{"formula": "orthorhombic Hf₂TaN₃", "sg": "Immm", "xc": "r2SCAN+SOC", "remark": "doubtful: it includes the strain energy of another functional's geometry", "formation enthalpy [eV per atom]": -1.6}
{"formula": "tetragonal Ba₂BeN₂", "sg": "I4/mmm", "case": "+0.75% uniaxial deformation along [100]", "xc": "evGW0@r2SCAN", "computed band gap [eV]": 1.6}
{"formula": "stannite CuZn₂InS₄", "sg": "I-42m", "xc": "PET-OMAD-S (machine-learned potential)", "volume per atom [Å³ per atom]": 20}
{"formula": "orthorhombic BaSrAg₂Ga₆", "sg": "Amm2", "xc": "HISS", "average DOS within approximately ±0.4 eV of the Fermi level [states/eV per atom]": 0.303, "mixing enthalpy with respect to I4mm BaAgGa₃ and I4mm SrAgGa₃ [meV per atom]": -0.977}